Compound, Space group, Case, Functional, Remark, Result
Sc6IrAg5, Cmmm, "(010) surface, 7.1 Å film", r2SCAN+D3(BJ)+SOC, -, DOS near EF (about ±0.2 eV) 0.875 states/eV per atom
(110)-oriented MgZr2Pt surface, P4mm, t_film = 9.4 Å, HSE06, -, DOS near EF (about ±0.2 eV) 0.615 states/eV per atom
(100)-oriented Ti2ZnSn surface, I4/mmm, t_film = 4.0 Å, HSE06, -, DOS near EF (about ±0.2 eV) 0.798 states/eV per atom
Y3Co2Ni, P4/mmm, -, r2SCAN+rVV10, -, DOS near EF (about ±0.2 eV) 0.406 states/eV per atom; spin polarisation near the Fermi level 32.32 %; highest spin moment of any atom 1.319 μB
TiVMo2N4, P-6m2, -, r²SCAN, -, DOS near EF (about ±0.2 eV) 0.402 states/eV per atom
(0001)-oriented MnCo3 surface, R-3m, t_film = 9.9 Å, r²SCAN, -, DOS near EF (about ±0.2 eV) 1.044 states/eV per atom; spin polarisation near the Fermi level -50.56 %
Sc5RuPd4, P4/mmm, "(110) surface, 6.9 Å film", GGA-PBEsol, doubtful, DOS near EF (about ±0.2 eV) 0.762 states/eV per atom
(11-20)-oriented PdAg surface, P-6m2, t_film = 8.4 Å, HSE06, doubtful, DOS near EF (about ±0.2 eV) 0.503 states/eV per atom